| compound | symmetry | system | theory | remark | result | measured |
|---|---|---|---|---|---|---|
| GeSiO₄ | P2 | - | GGA-PBEsol | doubtful | hole mass (harmonic mean over directions) 5.138 m_e | - |
| Ru3Co | P-6m2 | - | GGA-PBE | doubtful | volume 13.1 Å³/atom | - |
| CuAu-ordered AlGaAs₂ | - | -1.5% biaxial strain in the (110) plane | LDA | - | computed smallest direct gap 0.691 eV | - |
| SnGeSi₂O₈ | P3 | - | r²SCAN | - | volume 17.8 Å³/atom | - |
| Pt₈GeSi₃ | Imm2 | at 4 GPa | r²SCAN | - | volume 15.1 Å³/atom | - |
| V₂Se₅ | I4/mmm | at 1.5 GPa | LDA | - | volume 32.4 Å³/atom | - |
| Al3P2As | Imm2 | - | PW91 | - | hole mass (harmonic mean over directions) 0.301 m_e | - |
| ZrVSb₂Cl₂ | - | isolated sheet | MACE-MPA-0 (machine-learned potential) | - | energy of formation -0.77 eV/atom | - |
| CdPbTe₂ | P3m1 | - | PET-OMat-S (machine-learned potential) | - | energy of formation -0.35 eV/atom | - |
| BaPbHf₂O₆ | P4/mmm | at 2.5 GPa | r2SCAN+rVV10 | doubtful | hole mass (harmonic mean over directions) 1.575 m_e | - |
| Ti₅SnN₆ | C2/m | +1.5% biaxial strain in the (001) plane | PET-MAD-S 1.6 (machine-learned potential) | - | energy relative to the unstrained cell 7.065 meV/atom; mean in-plane stress, positive in tension 7.291 GPa | - |
| SnGeO₄ | Cmmm | +2.4% uniaxial strain along [010], other dimensions held | GW (G0W0@PBE) | - | computed smallest direct gap 2.436 eV | - |
| Zn₂SSe | P3m1 | +3% biaxial strain in the (0001) plane, other dimensions held | GGA-PBE | - | energy relative to the unstrained cell 16.46 meV/atom; mean in-plane stress, positive in tension 3.908 GPa | - |
| ZrAgSiAs | P4/nmm | - | SevenNet-l3i5 (machine-learned potential) | without LO-TO splitting | top optical phonon 313 cm-1 | - |
| CsRbCd₂F₆ | Fm3̄m | +2% uniaxial strain along [111] | PET-OMat-S (machine-learned potential) | - | volume 18.7 Å³/atom | - |
| SnGeO₂ | Pmn2₁ | - | HSEsol | - | computed smallest direct gap 2.815 eV | - |
| SrHfTa2O8 | Cm | - | GGA-PBEsol | - | hole mass (harmonic mean over directions) 2.442 m_e | - |
| PtS₂ | - | isolated sheet | GGA-PBEsol | - | ionization energy 6.35 eV | - |
| Pr₅Cr₂Sb | I4/mcm | - | GGA-PBE | - | lattice constant a 8.142 Å; lattice constant c 14.11 Å | - |
| Ta2Ti2S5Se3 | Pm | - | PBE+D3(BJ) | doubtful | density of states within about 0.4 eV of the Fermi level 0.577 states/eV per atom | - |
| Ta₂WMoS₈ | Cm | - | r2SCAN+D3(BJ) | - | computed band gap 0.00 eV | - |
| Zr₃NbN₄ | Imma | - | optB88-vdW | - | density of states within about 0.4 eV of the Fermi level 0.397 states/eV per atom | - |
| BaMn₂As₂ | I4/mmm | at 20 GPa | CHGNet 0.3.0 (machine-learned potential) | - | volume 16.7 Å³/atom | - |
| In₂PI | P6̄m2 | - | LDA | doubtful: it includes the strain energy of another functional's geometry | energy of formation -0.07 eV/atom | - |
| InGa₃Al₃As₇ | Cm | - | GGA-PBEsol | - | mean distance from the As site to its 4 nearest neighbours 2.483 Å | - |
| CdIn₂SnO₆ | P6̄m2 | - | PBE+D3 | doubtful: it includes the strain energy of another functional's geometry | energy of formation -1.35 eV/atom | - |
| CdZn | P6̄m2 | - | GGA-PBE | - | density of states within about 0.2 eV of the Fermi level 0.299 states/eV per atom; mean Fermi velocity 12.50 10⁵ m/s | - |
| zincblende GeC | - | -2.25% biaxial strain in the (110) plane | GGA-PBEsol | - | computed smallest direct gap 3.582 eV | - |
| Hg₆PAs | P6̄m2 | - | GGA-PBE | - | energy of formation 0.29 eV/atom | - |
| Pb3ZrTi2O9 | P4mm | +2.4% uniaxial strain along [001] | PBE0 | - | computed band gap 3.91 eV | - |
| V4CN3 | Pm-3m | -1.2% uniaxial strain along [001] | r²SCAN | - | density 6.191 g/cm³; mean distance to the nearest neighbour 2.033 Å; shortest distance from V to its first shell of neighbours 2.033 Å; longest distance from V to its first shell of neighbours 2.062 Å; mean transverse strain 0.208 % | - |
| fluorite CaF₂ | - | -1% biaxial strain in the (001) plane | r²SCAN | - | computed band gap 7.81 eV | unstrained CaF2 (Fm-3m): band gap = 12.6 eV |